Calculated properties

compound; space group; system; method; result
Cd3SnPbSe5; R3m; -; PET-OMat-S (machine-learned potential); cell volume per atom 25.8 A^3/atom
ReRh5Ni2; I4/mmm; at 4 GPa; DFT (PBEsol); "DOS within ~0.2 eV of EF 1.199 states/eV per atom; spin polarization ratio near the Fermi energy -8.07 %; maximum local spin moment 0.198 μB"